Computed values

Task: estimate the DFT-HSE06 result for oxygen vacancy near the a-ZrO2/a-SiO2 interface (5.7 Å into the amorphous ZrO2 from interface 2, at a site bonded to 3 Zr, Fermi level at the VBM of amorphous ZrO2, against O2 molecules) (remark: one site in one model; not checked against measurements).
Answer: formation energy (charge +1) 2.75 eV, formation energy (charge 0) 6.27 eV, formation energy (charge -1) 10.93 eV and formation energy (charge -2) 15.70 eV

Q: What does r2SCAN+rVV10//rev-vdW-DF2 give for the Rh(CO)2 adsorbate on the RhAl(110) slab with mixed Al–Rh termination and a pre-existing adlayer of 5.9 Al(CH3) units per nm² (1.01 nm² cell) (remark: the same calculation in rev-vdW-DF2 missed its lab check on clean surfaces)?
A: The formation energy (against Rh(s), CH4(g), H2O(g) and H2(g)) is 2.50 eV and the change in adsorption energy from the clean surface (positive if weaker) is -0.09 eV.

Task: estimate the DFT-HSE06 result for interstitial H in amorphous In-Sn oxide (In:Sn = 5:1) (mean over 3 sites with 1 In + 1 Sn around the hydroxyl's O, Fermi level at the conduction band minimum, against ½H2) (remark: a learned potential made the glass; not checked against measurements).
Answer: formation energy (charge +1) -1.31 eV

Task: estimate the r2SCAN+rVV10//rev-vdW-DF2 result for MoCp(NO) adsorbed on Mo(111) (remark: the same calculation in rev-vdW-DF2 missed its lab check; some starts fell apart, so it may be short-lived).
Answer: formation energy (against Mo(s), CH4(g), NH3(g), H2O(g) and H2(g)) 5.33 eV